Computed values

Q: What does DFT (PBEsol) give for Al2Ga2N2PAs (P1, #1) ((2,2) superlattice)?
A: The calculated band gap is 0.00 eV.

Task: estimate the PW91 result for ZnCdHg2S4 (Pm) (1 + 1 superlattice).
Answer: electron effective mass 0.07 m_e

Task: estimate the PBE+D3(BJ) result for a sheet of InSe (two layers, turned 180°, Se over In).
Answer: electron affinity 4.60 eV

Task: estimate the DFT (PBE) result for Al2AsP (P-4m2).
Answer: hole mass (harmonic mean over directions) 0.291 m_e

Q: What does DFT (PBEsol) give for Ti2MoWSe2S2 (P3m1, #156) ((1,1) superlattice)?
A: The density of states within about 0.4 eV of the Fermi level is 0.686 states/eV per atom.

Task: estimate the WC result for Ni2Pd2SiGe3 (Pm, #6) ((2,2) superlattice).
Answer: density of states within about 0.4 eV of the Fermi level 0.315 states/eV per atom

Task: estimate the SevenNet-l3i5 (machine-learned potential) result for WAlN2 (P3m1, #156).
Answer: formation energy -0.58 eV/atom

Task: estimate the HSE03 result for TiMoS4 (P-6m2, #187).
Answer: calculated band gap 0.00 eV